First-principles data

- cubic Co in Fm-3m, no. 225, F-O complex (off-center substitutional F at the Co site, interstitial O), separated by 3.79 Å, 1 host atom adjacent to both, 4 Co around F, 6 Co around O, 108-site supercell: r2SCAN shortest O-Co distance 1.91 Å